Task: estimate the DFT (r2SCAN) result for the Si(001)–α-FeSi2 interface, with Au segregated at the interface.
Answer: interfacial energy 1.10 J/m²